Simulation summary

formula, symmetry, case, theory, remark, result
Ag(CN)₄³⁻ (aq), -, "tetrahedral, singlet, ligand bound by 4 C; ligand, in any protonation state: cyanide", B3LYP-D4/C-PCM with no outer waters, -, vibrational ZPE 68.9 kJ/mol; CN(Ag) 4
β-Ga2O3 (C2/m) with F on 1.67% of the O sites (9.5×10²⁰ cm⁻³), -, "periodic array of neutral dopants, site beside 3 Ga (1 of them tetrahedral), at the undoped r2SCAN lattice, site symmetry m, no spin-orbit coupling", r²SCAN, "not checked against measurements; another form is close in energy, and other methods may prefer it", "Fermi velocity relative to that of the undoped band, corrected for supercell zone folding 1; retained spectral weight (unfolded band, Fermi surface) 98 %; site-projected band weight on F (Fermi surface) 0.7 %; pre-doping band weight on the replaced atom at EF 0.9 %"
cubic diamond (C), -, "Zn_C, atoms exchanged with reservoirs of the pure elements", rev-vdW-DF2 with HSE06 band edges, not converged with the cell's size; not checked against measurements, defect formation enthalpy with the Fermi energy at midgap 9.27 eV; thermodynamically stable charge state at EF = E_VBM + Eg/2 -1 e
Rh adatom on Si-precovered Rh(211) (23.4 Si/nm²), -, simulation cell of 1.07 nm² in the surface plane, rev-vdW-DF2, the surface itself rearranges; the layer rearranges into a lower form than its reference; an adsorbed state may be short-lived; the layer has a lower arrangement that the search missed, net charge of the adsorbed species by Bader analysis -0.95 e; ΔΦ (after minus before adsorption) -0.05 eV; maximum harmonic vibrational wavenumber of the adsorbate 183 cm⁻¹
gas-phase dissociative ionization e⁻ + Ni(MeCp)(OH) → Ni(MeCp) + OH⁺ + 2 e⁻, -, -, B2GP-PLYP-D3(BJ)//ωB97X-D3(BJ), not checked against measurements, minimum energy thermochemically required for the reaction at 0 K 16.51 eV
a-TiO₂ slab with 4.1 surface OH per nm², -, "reaction O-[C4H12NSi]* + MoO2Cl2 → O-MoOCl2(O[C4H12NSi])* at a full inhibitor layer of bis(dimethylamino)dimethylsilane (bound by SiMe2(NMe2)2 + H* → SiC4H12N* + C2H7N; 2.0 per nm²), 10 Pa gas pressure, 1.46 nm² cell", transition-state theory on r²SCAN+rVV10, not checked against measurements; one patch of a glass that a learned potential made; with estimated vibrations, "log10(ν / s⁻¹) of the reaction out of the adsorbed state at 400 °C 12.2; log k (base 10, k in s⁻¹) for the surface reaction from the adsorbed state at 400 °C 3.7"
amorphous-phase InGaZnO₄, -, "O atom (bonded to 2 In and 2 Zn; 2.98 Å from the defect) at interstitial H (charge -1; as H on metal; nearest metals In at 1.9 Å, Zn at 2.1 Å, Ga at 2.1 Å, Zn at 2.3 Å and In at 3.1 Å)", r²SCAN, such values missed their lab check; a learned potential made the glass; usually not the lowest form at this charge, ¹⁷O NMR quadrupolar coupling parameter C_Q 1.88 MHz; η (EFG) 0.35
beta-Si₃N₄, -, "(Al_Si + V_N) complex, most favourable atomic arrangement for each defect charge", r²SCAN, not checked against measurements, "charge-state +2 relaxation volume, Fermi level pinned to the valence band edge 9.6 Å3; relaxation volume (charge state +2, electron reservoir at the CBM) 14.2 Å3; change in formation energy per unit tensile biaxial strain in the (001) plane for charge state +2 with the Fermi level at the valence band maximum -338 meV/%; strain sensitivity of the defect formation energy under [100] uniaxial tensile stress, signed minimum over orientations (q = +2, Fermi level at VBM) -132 meV/%; formation energy change per unit tensile strain under [100] uniaxial stress, highest value over orientations, q = +2, EF at the valence band maximum -70 meV/%"
Pt₃Ga, I4/mcm, r2SCAN-relaxed structure, r²SCAN+SOC + Boltzmann transport with a constant relaxation time, the same calculation in r2SCAN missed its lab check on Hall coefficients for a constant mean free path; the lattice has imaginary phonons at 295 K in one or more functionals; the mean Hall coefficient's sign depends on the scattering that is assumed, "low-field ordinary Hall constant at 295 K for a field applied along the a direction (positive if hole-like) -0.278 ×10⁻¹⁰ m³/C; RH (ordinary, B → 0, B ∥ c, T = 295 K, negative if electron-like) 2.51 ×10⁻¹⁰ m³/C; low-field ordinary Hall constant at 295 K, averaged over field directions (positive if hole-like) 0.651 ×10⁻¹⁰ m³/C"
MoP, P6̄m2, "unsupported Ø 0.96 nm nanowire with [0001] axial orientation, made, Mo₈P₈ per period, 16 atoms in total", r²SCAN, "magnetic here, unlike the bulk, perhaps spuriously; functionals differ widely on its moments", N(EF) 0.320 states/(eV atom)
dissociative ionization of gaseous MoClI into MoCl + I⁺ + 2 e⁻ by electron impact, -, -, B2GP-PLYP-D3(BJ)//ωB97X-D3(BJ), "not checked against measurements; includes a large, rough spin-orbit shift", minimum energy thermochemically required for the reaction at 0 K 13.02 eV
gaseous SbH2F⁺, -, "doublet, rearranged, cation of: fluorodihydridoantimony", ωB97X-D3(BJ), -, Hirshfeld atomic charge of Sb 0.96 e; net charge on each H atom from Hirshfeld population analysis 0.10 e; Hirshfeld atomic charge of F -0.16 e; Hirshfeld spin density on Sb 0.90; Hirshfeld spin population on each H atom 0.01; Hirshfeld spin density on F 0.07
SiH2 adsorbed on Ru/Si-terminated CsCl-type RuSi(110), -, -, optB88-vdW//rev-vdW-DF2, the same calculation in rev-vdW-DF2 missed its lab check, "formation energy (reference species: SiH₄(g), H₂(g)) -0.71 eV"
Ru, P6₃/mmc, Bᵢ migration, RPBE on rescaled r²SCAN geometries, the same calculation in r2SCAN missed its lab check on diffusivities, activation energy for migration along [001] neglecting zero-point energy 1.67 eV; Em along [001] (incl. r2SCAN ZPE) 1.65 eV
a Ge dangling bond (backed by three Ge) near the interface of GeO2 on Ge(001), -, "0.9 Å into the Ge from interface 1, total charge 0, reaction: Ge• + HF → Ge-F + H", r²SCAN+rVV10, one path at one site in one model; may include a change elsewhere in the stack; not checked against measurements, energy change from the isolated neutral dangling bond and gaseous HF to the initial state -0.48 eV; reaction energy from isolated reactants to isolated products 1.50 eV
Ge-N bond-breaking reaction in wet etching of an oxidized germanium nitride surface (modeled as the cluster Ge(OH)₃-NHGe(OH)₃) by aqueous HF₂⁻, -, "explicit solvation by 3 further H2O, 1 mol dm⁻³ etchant, by an associative mechanism", LC-ωPBE-D3(BJ)/SMD//B3LYP-D4, this method missed its lab check, "G_rel of the reactant complex (RC) at 25 °C, with the infinitely separated reactants set to zero 23.1 kJ/mol; relative Gibbs energy of intermediate 1 (adduct, 25 °C, separated reactants = 0) 7.4 kJ/mol; Gibbs free energy change from the isolated reactants to the second transition state (hydrogen transfer) at 25 °C 28.1 kJ/mol; second-intermediate free energy referenced to the free reactants (adduct, 25 °C) -12.4 kJ/mol; TS3 free energy vs. free reactants (Ge-N bond rupture, 25 °C) 18.3 kJ/mol; relative free energy of the product complex (PC) at 25 °C, with the sum of the isolated reactants set to zero -4.5 kJ/mol"
neutral Ar atom interacting with a neutral Sr atom in vacuum, -, "lowest-energy state found, with respect to the isolated atoms", scalar-relativistic LDA, not checked against measurements, interaction potential at an internuclear distance of 0.6 Å 735.4 eV; interaction potential at an internuclear distance of 0.7 Å 462.8 eV; interaction potential at an internuclear distance of 0.8 Å 305.4 eV; interaction potential at an internuclear distance of 0.9 Å 204.3 eV; interaction potential at an internuclear distance of 1 Å 137.5 eV; interaction potential at an internuclear distance of 1.1 Å 93.88 eV
GaSb, -, Er_Ga, DD-RSH-CAM, -, single stable charge state of the dopant 0.00 e
bare Mo(110), -, "Hf atom (in Cl3Hf; bonded to 3 Cl, and to 4 Mo of the surface) of the adsorbed product of the step HfCl4 → HfCl3* + Cl*, coverage 0.89 per nm²", RPBE ΔSCF on r²SCAN+rVV10 geometries, not checked against measurements; the product may have lower forms; less sure for a transition metal in a compound, "Hf 4f7/2 chemical shift from hafnium bonded to 4 Cl in the free HfCl₄ molecule, vacuum-referenced by adding the adsorbate-free surface's work function -4.10 eV"
neutral Cl atom interacting with a neutral Ni atom in vacuum, -, "lowest electronic state found, head-on collision, vs. center-of-mass energy", scalar-relativistic ωB97M-V, not checked against measurements, minimum internuclear distance at a collision energy of 1 eV 1.537 Å; minimum internuclear distance at a collision energy of 3 eV 1.474 Å; minimum internuclear distance at a collision energy of 10 eV 1.332 Å; minimum internuclear distance at a collision energy of 30 eV 1.135 Å; minimum internuclear distance at a collision energy of 100 eV 0.885 Å; minimum internuclear distance at a collision energy of 300 eV 0.687 Å
monoclinic HfO₂, -, "(Si_Hf + V_O) complex, most favourable atomic arrangement for each defect charge", r²SCAN, the supercell may bias an open shell's anisotropy; not checked against measurements, "change in formation energy per unit tensile biaxial strain in the (001) plane for charge state -1 with the Fermi level at the valence band maximum -34 meV/%; dE^f/dε under [100] uniaxial tension, charge state -1, EF = EV -93 meV/%"
atomic O adsorbed on N-terminated ε-TaN(10-11), -, -, optB88-vdW//rev-vdW-DF2, the same calculation in rev-vdW-DF2 missed its lab check, "formation energy (reference species: H₂O(g), H₂(g)) -2.41 eV"
gaseous Pd(allyl)2, -, name: bis(allyl)palladium, ωB97M-V//ωB97X-D3(BJ), -, "E(cation, optimized) − E(cation, neutral geometry) -0.32 eV"
the gas-phase reaction WO2Br → WO2 + Br, -, -, a collision-limit estimate on CCSD(T)//PBE0-D3(BJ) with Lindemann falloff, not checked against measurements, "log k upper limit (base 10, k in s⁻¹) at 300 °C and 100 Pa N₂ -22.2"